Computed values

With rev-vdW-DF2, we obtain for tetragonal YCaAsS in P4/mmm a DOS near E<sub>F</sub> (about ±0.2 eV) of 0.030 states/eV per atom, an isotropic shear modulus μ (Hill approximation) of 49.98 GPa, an isotropic Young's modulus in the Voigt–Reuss–Hill (VRH) scheme of 121.0 GPa, an elastic stiffness constant C<sub>11</sub> of 131.9 GPa, an elastic stiffness constant C<sub>12</sub> of 58.46 GPa and an elastic stiffness constant C<sub>13</sub> of 21.95 GPa. Calculations on tetragonal Be<sub>2</sub>Li<sub>2</sub>CTe in P4mm (at 15 GPa) with PW91 yield a DOS near E<sub>F</sub> (about ±0.2 eV) of 0.189 states/eV per atom. With revTPSS, we obtain for Fe3Co2Pd in P4/mmm a DOS near E<sub>F</sub> (about ±0.2 eV) of 0.628 states/eV per atom, a spin polarization near the Fermi level of -56.13 % and a maximum site-projected spin moment of 2.889 μB. With PBEsol, we obtain for tetragonal InAgSe<sub>2</sub> in P4/nmm a DOS near E<sub>F</sub> (about ±0.2 eV) of 0.287 states/eV per atom. Calculations on tetragonal WTiSe<sub>5</sub> in I4mm with PBE yield a DOS near E<sub>F</sub> (about ±0.2 eV) of 0.637 states/eV per atom. Calculations on orthorhombic TaScMg<sub>2</sub> in Pmm2 (+1% equibiaxial strain in (001)) with PBEsol yield a DOS near E<sub>F</sub> (about ±0.2 eV) of 0.931 states/eV per atom, an elastic strain energy of 0.905 meV per atom and a half-trace of the in-plane stress tensor (compression negative) of 1.016 GPa. Calculations on trigonal InCuAgPd<sub>3</sub> in P3m1 with PBE yield a DOS near E<sub>F</sub> (about ±0.2 eV) of 0.371 states/eV per atom. With PBE, we obtain for rhombohedral Ru<sub>3</sub>Pt in R-3m (ε_[1-100] = -1.5%, uniaxial) a DOS near E<sub>F</sub> (about ±0.2 eV) of 0.997 states/eV per atom, a ⟨v<sub>F</sub>⟩ of 5.183 10⁵ m/s, an elastic strain energy of 4.895 meV per atom and a stress along the uniaxial loading direction (positive for tension) of -7.474 GPa.